First-principles data

[a search for surface states (r2SCAN+rVV10)] ZnGeAsP in Cc, #9, face: (0 1 0) (remark: may differ on a face or cut of like energy): computed gap at the face = 0.60 eV
[a search for surface states (r2SCAN)] SrBe2N2 in I4/mcm, #140, face: (1 0 0): computed gap at the face = 1.99 eV
[a search for surface states (r2SCAN+rVV10)] LaGeS3 in P21/c, face: (1 0 -2), atoms: as cut: computed gap at the face = 2.05 eV
[a search for surface states (r2SCAN)] beta-Si3N4 in P63/m, #176, face: (1 0 0): computed gap at the face = 0.74 eV
[a search for surface states (r2SCAN)] LiNbO3-type ZnTiO3 in R3c, face: (1 1 0) (remark: may differ on a face or cut of like energy): computed gap at the face = 3.28 eV
[a search for surface states (r2SCAN+rVV10)] MgIn2Te4 in I-4, #82, face: (1 0 2): computed gap at the face = 1.23 eV
[a search for surface states (r2SCAN)] CaCu2O4 in I41/a, #88, face: (0 0 1), atoms: as cut: computed gap at the face = 0.00 eV
[a search for surface states (r2SCAN)] BaPt2S3 in P41212, face: (1 1 0) (remark: a learned potential puts a cut that couldn't be used 0.10 J/m² lower): computed gap at the face = 0.31 eV
[a search for surface states (r2SCAN)] wulfenite (PbMoO4) in I41/a, face: (1 0 1): computed gap at the face = 2.99 eV
[a search for surface states (r2SCAN)] Zn2SiO4-III in Pnma, face: (1 0 0): computed gap at the face = 2.94 eV